PbHf2SiO8 in No. 35 by mBJ → hole effective mass (harmonic mean over directions) 2.547 m_0
Al3Ag2CuS6 in No. 5 by r²SCAN+D3(BJ)-ATM → hole effective mass (harmonic mean over directions) 0.767 m_0
TaRbSe2 in No. 187 by DFT (r2SCAN) → hole effective mass (harmonic mean over directions) 0.569 m_0
Cu3AuI4 in P-43m by N12 → hole effective mass (harmonic mean over directions) 0.361 m_0, shear modulus (VRH average) 12.93 GPa, VRH Young's modulus 34.90 GPa, highest zone-center phonon frequency of the computed cell 129.4 cm⁻¹, enthalpy of mixing ΔH_mix from the F-43m end members CuI and AuI 6.538 meV atom⁻¹, polycrystalline Poisson's ratio ν (Hill average) 0.350
IrNaSSe in No. 160 by DFT-PBEsol → hole effective mass (harmonic mean over directions) 0.974 m_0, shear modulus (VRH average) 25.62 GPa, VRH Young's modulus 68.31 GPa, single-crystal elastic constant C11 152.1 GPa, single-crystal elastic constant C12 53.28 GPa
pyrochlore Hf2Lu2O7 in No. 227 by DFT (r2SCAN) (remark: doubtful) → hole effective mass (harmonic mean over directions) 0.783 m_0
Al2Cs2P2S in No. 12 by TASK → hole effective mass (harmonic mean over directions) 0.733 m_0
HfAg2Cs2SeS3 in No. 1 by DFT-PBEsol (remark: doubtful) → hole effective mass (harmonic mean over directions) 0.859 m_0